DFT results

| Crystal | Space group | Case | Functional | Remark | Result |
|---|---|---|---|---|---|
| hexagonal La$_2$Zn$_3$Cd intermetallic | P$\bar{6}$m2 | - | r2SCAN | - | theoretical band-gap energy 0.00 eV |
| tetragonal Sr$_2$Ca$_2$SbBiO | I4mm | +1% uniaxial strain along [001] | r2SCAN | doubtful | low-frequency dielectric constant 19.5 |
| WVS3Te | P3m1 | - | r2SCAN | - | magnetic moment per atom 0.18 μB per atom |
| orthorhombic K$_2$NaLiZn$_2$Se$_4$ | C222 | - | PBEsol | - | lowest optical-branch frequency at the BZ center (negative for an imaginary mode) 64.40 cm^-1; average high-frequency dielectric constant 5.391; direction-averaged n(0) 2.322 |
| Cd2Zn3S3Se2 | Imm2 | +2% biaxial strain in the (010) plane | LDA | - | strain energy 6.623 meV atom⁻¹; mean in-plane stress (negative in compression) 2.391 GPa |
| tetragonal BaZn$_2$GeAs | I4mm | - | SevenNet-0 (machine-learned potential) | - | C$_{44}$ 10.98 GPa; Poisson's ratio from the Hill-averaged bulk and shear moduli 0.388; polycrystalline longitudinal elastic wave velocity v$_l$ 3.295 km/s; S-wave velocity of the polycrystalline material 1.411 km/s; Debye temperature Θ$_D$ from the average sound velocity 166.5 K |
| La3Au3BiSbPH3 | R3 | - | r2SCAN | - | formation energy from the elements -0.83 eV atom⁻¹ |
| kesterite Cu$_2$ZnGeTe$_4$ | - | - | r2SCAN | - | volume 27.2 A^3/atom |
| monoclinic SnTaNbS$_4$O$_2$ | Cm | - | revTPSS | - | density of states within about 0.4 eV of the Fermi energy 0.258 states/eV per atom |
| cubic Cr$_2$Co intermetallic | Fd$\bar{3}$m | - | PBEsol | - | lowest optical-branch frequency at the BZ center (negative for an imaginary mode) 142.8 cm^-1 |
| trigonal In$_2$AlP$_2$N | P3m1 | - | LDA | doubtful: it includes the strain energy of another functional's geometry | formation energy from the elements -0.19 eV atom⁻¹ |
| monoclinic Ag$_2$CdSnSeS$_3$ | Pm | - | PBEsol | - | S-wave velocity of the polycrystalline material 1.503 km/s; Debye temperature Θ$_D$ from the average sound velocity 173.7 K |
| tetragonal zirconium cobalt nickel silicide (ZrCoNiSi$_2$) | I$\bar{4}$m2 | - | HISS | without LO-TO splitting | highest optical phonon frequency at Γ 494 cm^-1 |
| rhombohedral TiTa$_4$ intermetallic | R$\bar{3}$m | -3.6% biaxial strain in the (0001) plane | HSE06 | - | theoretical band-gap energy 0.00 eV |
| tetragonal barium lanthanum iron oxide (BaLaFeO$_4$) | I4mm | - | PBEsol+SOC | doubtful: the result may owe much to the strain of another method's geometry | density of states within about 0.2 eV of the Fermi energy 0.471 states/eV per atom; largest on-site spin moment 3.200 μB |
| CoPtF6 | R-3 | at 3 GPa | r2SCAN | - | magnetic moment per atom 0.38 μB per atom |